Computed values

Task: estimate the LAK on r2SCAN geometries result for an O atom (bonded to 1 Ga and 2 Zn; 3.76 Å from the defect) at interstitial H (charge +1; as a hydroxyl; nearest metals Ga at 2.4 Å, Zn at 2.7 Å, Ga at 2.8 Å, Zn at 2.8 Å and Ga at 3.4 Å) in amorphous Ga-Zn oxide (Ga:Zn = 1:1) (remark: such values missed their lab check; a learned potential made the glass).
Answer: quadrupole coupling C_Q of ¹⁷O 4.80 MHz

Q: What does r2SCAN with semicore states give for an O atom (bonded to 2 In and 1 Zn at 1.99 to 2.14 Å) in amorphous In-Zn-O with In:Zn = 1:1 (quenched structure 5, no defects) (remark: such values missed their lab check; a learned potential made the glass)?
A: The quadrupole coupling C_Q of ¹⁷O is 5.04 MHz.

Q: What does HSE06 on r2SCAN geometries give for an O atom (bonded to 2 Ga and 1 Zn; 3.76 Å from the defect) at an O vacancy with one H 3.9 Å away (charge -1; as H on metal; the missing O was bonded to 2 Ga and 1 Zn; the metals nearest to the vacant site are Ga at 1.3 Å, Ga at 2.1 Å, In at 2.1 Å, Ga at 3.3 Å and Ga at 3.4 Å) in non-crystalline In–Ga–Zn oxide with [In]:[Ga]:[Zn] = 1:2:1 (remark: such values missed their lab check; a learned potential made the glass; metals trap two of the electrons, and in HSE06 such forms are almost never as stable as charge +1)?
A: The quadrupole coupling C_Q of ¹⁷O is 5.12 MHz.

Q: What does HSE06 on r2SCAN geometries give for an O atom (bonded to 1 In, 1 Ga and 1 Zn; to 2 In, 1 Ga and 1 Zn without the defect; 2.81 Å from the defect) at an O vacancy holding two H (charge 0; as two H on metals; the missing O was bonded to 1 In and 2 Ga; nearest metals Ga at 2.0 Å, In at 2.1 Å, Ga at 2.5 Å, In at 3.0 Å and Ga at 3.4 Å) in non-crystalline In–Ga–Zn oxide with [In]:[Ga]:[Zn] = 2:3:1 (remark: such values missed their lab check; a learned potential made the glass)?
A: The quadrupole coupling C_Q of ¹⁷O is -3.47 MHz.

Q: What does HSE06 on r2SCAN geometries give for an O atom (bonded to 2 In and 1 Ga; 2.43 Å from the defect) at an O vacancy (charge +2; the missing O was bonded to 4 In; nearest metals In at 1.8 Å, In at 2.3 Å, In at 2.5 Å, In at 2.8 Å and Ga at 3.5 Å) in amorphous In-Ga-O with In:Ga = 2:1 (remark: such values missed their lab check; a learned potential made the glass; includes a lasting rearrangement of the glass)?
A: The quadrupole coupling C_Q of ¹⁷O is 4.60 MHz.

Q: What does LAK on r2SCAN geometries give for an O atom (bonded to 3 In and 1 Zn; 2.26 Å from the defect) at interstitial H (charge -1; as a hydroxyl; nearest metals Zn at 2.4 Å, Zn at 2.5 Å, Zn at 2.5 Å, Zn at 2.6 Å and In at 3.0 Å) in amorphous In-Zn-O with In:Zn = 2:1 (remark: such values missed their lab check; a learned potential made the glass; it may ionize in a larger cell; metals trap two of the electrons, and in HSE06 such forms are almost never as stable as charge +1)?
A: The quadrupole coupling C_Q of ¹⁷O is 4.46 MHz.

Q: What does r2SCAN give for an O atom (bonded to 3 In and 1 Zn; to 2 In and 1 Zn without the defect; 2.62 Å from the defect) at an O vacancy with one H 2.9 Å away (charge -1; as H on metal; the missing O was bonded to 1 In, 1 Ga and 2 Zn; the metals nearest to the vacant site are Ga at 1.7 Å, In at 1.9 Å, Zn at 2.2 Å, Zn at 2.3 Å and In at 3.6 Å) in non-crystalline In–Ga–Zn oxide with [In]:[Ga]:[Zn] = 3:2:1 (remark: such values missed their lab check; a learned potential made the glass; it may ionize in a larger cell; metals trap two of the electrons, and in HSE06 such forms are almost never as stable as charge +1; the sign means little, as η is near 1)?
A: The quadrupole coupling C_Q of ¹⁷O is -1.84 MHz and the field-gradient asymmetry η is 0.93.

Task: estimate the HSE06 on r2SCAN geometries result for an O atom (bonded to 3 In; 3.10 Å from the defect) at an O vacancy (charge 0; the missing O was bonded to 3 Ga; nearest metals Ga at 1.4 Å, Ga at 1.6 Å, Ga at 2.3 Å, In at 3.2 Å and In at 3.7 Å) in amorphous In-Ga-O with In:Ga = 1:2 (remark: such values missed their lab check; a learned potential made the glass; includes a lasting rearrangement of the glass).
Answer: quadrupole coupling C_Q of ¹⁷O 5.69 MHz